Simulation summary

Q: What does r²SCAN+rVV10//rev-vdW-DF2 give for the reaction Rh(hfac)(CO)2(g) + 17/2 H2(g) → Rh(s) + 4 CO(g) + 3 CH4(g) + 6 HF(g) (hfac: hexafluoroacetylacetonate) (remark: this method missed its lab check, putting depositions too far uphill)?
A: The E_elec(products) − E_elec(reactants) is -3.13 eV, the reaction Gibbs energy at 200 °C with all gaseous species at partial pressures of 1 bar is -5.60 eV, the reaction Gibbs energy at 300 °C with all gaseous species at partial pressures of 1 bar is -6.29 eV and the reaction Gibbs energy at 400 °C with all gaseous species at partial pressures of 1 bar is -6.96 eV.

Task: estimate the r²SCAN on HSE06 geometries result for a defect pair of a lithium dopant on a gallium site and a titanium dopant on a gallium site in monoclinic gallium oxide (charge +2, spin 3/2, on the Ga site with 4 O at a mean 1.84 Å and the Ga site with 6 O at a mean 2.00 Å, about Cs symmetry, nucleus: Ga with 6 O at 1.93 to 2.05 Å, 2.03 Å from the atom with the most spin, mean of 2 alike) (remark: the ground state is unsure).
Answer: ⁶⁹Ga quadrupole coupling constant 11.9 MHz and spin density integrated over the atom's Voronoi cell -0.008 electrons

Q: What does rev-vdW-DF2 give for the band of the wag of H bonded to B and Ge (mixed with the rock of BH2 bonded to two Ge; twist of BH2 bonded to two Ge; one mode per cell) at the reacting site after the step B2H6(g) → BH3* + BH3(g) (at two bonded surface atoms (bare Ge and bare Ge)) on otherwise H-terminated Si(110) (1.3 nm² cell) (remark: not checked against measurements; the product may have lower forms)?
A: The infrared intensity per cell for polarization perpendicular to the surface is 0.0 km/mol.

Q: What does HSE06 give for an O vacancy with added H near the Al2O3/4H-SiC(0001) interface (0.8 Å into the amorphous Al2O3 from interface 1, the Si face, (0001), of 4H-SiC against Al2O3) (remark: one site in one model)?
A: The net spin moment, q = 0 is 1 Bohr magnetons, the shortest bond length of the H atom, to Al, charge state 0 is 1.709 angstrom, the IAO partial charge on H (charge state 0) is -0.19 e and the peak single-atom spin from Hirshfeld population analysis, on Si, in the 0 charge state is 0.33 Bohr magnetons.

Task: estimate the PBEsol ΔSCF on r²SCAN+rVV10 geometries result for a C atom (bonded to H and C, and to 2 Ru of the surface; one of 2 alike) of intact adsorbed C2H2 on Ru(0001) slab with an ordered (2×2) overlayer of O adatoms in threefold hcp positions (¼ monolayer) (coverage 0.99 per nm²).
Answer: C 1s binding energy (referenced to the Fermi level, calibrated to one measured line) 283.60 eV

Task: estimate the HSE06-D3(BJ)//r²SCAN+rVV10 with a ωB97M-V cluster correction result for the etch step (*C)3Si• + ClF3(g) → (*C)3SiF + ClF2(g) (the dangling bond taking F from ClF3) on (0001)-oriented 4H-SiC in which every outermost silicon atom carries one hydrogen atom (0.98 nm² cell) (remark: not checked against measurements; a state is metallic, and so sensitive to the k-mesh; a structure isn't fully relaxed; its electronic state is in doubt; on the hexagonally stacked one of this polytype's two terraces).
Answer: desorption energy of the gas-phase product 0.05 eV

Q: What does r²SCAN+rVV10 give for a free-standing (001) film of 6 cation layers cut from polar orthorhombic (Pca21) HfO2 (polar axis c, 1×2 cell, with 2 × (OH⁻ added on the positive face and H⁺ added on the negative face), doped with 1 Nb for Hf and 1 N for O per 52 Å² cell, dopants in the outermost cation layer at the polarization's negative face) (remark: not checked against measurements)?
A: The Nb substitution energy, monoclinic NbON consumed and monoclinic HfO2 produced is -0.805 eV per Nb.

Task: estimate the HSE06-D3(BJ) result for the band of the bend of OH bonded to Si (mixed with the Si-O stretch of OH bonded to Si; motion of the slab's own bonds; the higher in wavenumber of 2 such; 4 modes per cell) on alpha-cristobalite SiO2 (101) surface carrying 4.9 × 10¹⁴ single silanols/cm² (1.6 nm² cell) (remark: not checked against measurements).
Answer: infrared intensity per cell for polarization perpendicular to the surface 7.8 km/mol

Task: estimate the PBEsol on HSE06 geometries result for a defect pair of a titanium dopant on a hafnium site and hydrogen in an interstitial position in ordered Hf0.5Zr0.5O2 [Pc, monoclinic] (polar orthorhombic phase, Hf and Zr in alternate (001) planes, charge -3, spin 1, about C1 symmetry, nucleus: Zr with 7 O at 2.07 to 2.34 Å, 3.4 Å from the atom with the most spin) (remark: hardly checked against measurements for such a metal; the isotropic part is numerically unsure by about 3 MHz; the isotropic part lacks core polarization).
Answer: isotropic component of the ⁹¹Zr hyperfine tensor 3.80 MHz

Q: What does HSE06 on r²SCAN geometries give for GaP (space group F-43m) doped with 7.7×10²⁰ cm⁻³ Si occupying 3.12% of the Ga sublattice (periodic array of neutral dopants, at the undoped r2SCAN lattice, no spin-orbit coupling) (remark: this method missed its lab check; the sampled k-points may miss some valleys)?
A: The E_F − E_V is 2.423 eV, the optical (conductivity) effective mass of electrons is 0.438 m_0 and the bare plasma energy is 1.56 eV.

Q: What does PBEsol give for the solute element Sb at the (111)-oriented free surface of copper [Fm-3m, cubic] (unreconstructed, with the B step (close-packed, with a triangular microfacet), on the vicinal (332) surface with terraces 11.7 Å wide, one Sb per 7.6 Å of step, with Sb in place of a step-edge Cu atom)?
A: The Δz above the unrelaxed step-edge atoms is 0.24 angstrom, the lateral distance from the unrelaxed step edge (positive towards the lower terrace) is 0.09 angstrom and the d_min(Sb-Cu) is 2.60 angstrom.

Q: What does r²SCAN on HSE06 geometries give for Lu on Hf's site next to Zr on Hf's site in monoclinic HfO2 [P21/c] (charge 0, spin 1/2, about C1 symmetry, nucleus: Zr with 7 O at 2.01 to 2.27 Å, part of the defect, 3.8 Å from the atom with the most spin) (remark: the isotropic part lacks core polarization; in a test radical the isotropic part was over 25% off the all-electron value)?
A: The b(⁹¹Zr) (axial hf coupling, A∥ = a + 2b) is -0.05 MHz.